DFT results

Q: What does PET-OMAD-S (machine-learned potential) give for TiSc3N4 (Pm-3m, No. 221) (under biaxial strain of -0.75% in the (110) plane)?
A: The energy relative to the unstrained cell is 2.039 meV/atom and the mean in-plane stress, positive in tension is -4.155 GPa.

Task: estimate the PBE result for Sr2SiCO6 (R32) (+3% biaxial strain in the (0001) plane).
Answer: energy relative to the unstrained cell 8.812 meV/atom and mean in-plane stress, positive in tension 3.039 GPa

Q: What does LDA give for CdZnO2 (P-4m2) (+2.4% biaxial strain in the (001) plane)?
A: The energy relative to the unstrained cell is 2.244 meV/atom and the mean in-plane stress, positive in tension is 1.096 GPa.

Task: estimate the PET-OMat-S (machine-learned potential) result for Ni5Pd4Fe2Mn (P4mm, No. 99) (under biaxial strain of -2.4% in the (110) plane).
Answer: energy relative to the unstrained cell 12.16 meV/atom and mean in-plane stress, positive in tension -6.877 GPa